Compound; Case; Method; Remark; ΔE_ads for the molecularly adsorbed state (negative = stable) [eV]
amorphous HfO2 with 6.7 F per nm²; "tricarbonyl(trimethylenemethane)ruthenium adsorbed on a full inhibitor layer of aniline (bound by aniline → aniline*; 3.3 per nm²), less one molecule per cell,, 1.19 nm² cell"; ωB97M-V//r2SCAN+rVV10; "not checked against measurements; one patch of a glass that a learned potential made; the slab has a lower form"; -0.75